| Crystal | Case | Functional | Remark | Stable charge state across the a-InGa₃Zn₂O₈ band gap [e] |
|---|---|---|---|---|
| Mg on Al's site near the interface of amorphous Al2O3 on amorphous InGa3Zn2O8 | 0.0 Å into the amorphous InGa3Zn2O8 from interface 1, at a site bonded to 5 O | r2SCAN | one site in one model; shallow levels aren't counted | -1 |